According to r²SCAN on HSE06 geometries, a silicon dopant on a zirconium site next to an oxygen vacancy in monoclinic zirconium dioxide (charge +1, spin 1/2, on the O site with 3 Zr at a mean 2.09 Å, about C1 symmetry, nucleus: Zr with 6 O at 2.03 to 2.29 Å, with the most spin) (remark: not checked against measurements; this charge is never the stable one) has a ⁹¹Zr nuclear quadrupole coupling constant (NQCC) of -48.7 MHz.